First-principles data

| formula | space group | case | theory | result |
|---|---|---|---|---|
| BaAgGe | P-6m2 | - | DFT-HSE06 | electronic density of states near the Fermi level (within about 0.2 eV) 0.675 states/eV per atom; mean Fermi velocity ⟨v_F⟩ 4.226 10⁵ m/s |
| orthorhombic PtTe5 | #65 | at 1.5 GPa | r2SCAN+rVV10 | electronic density of states near the Fermi level (within about 0.2 eV) 0.307 states/eV per atom |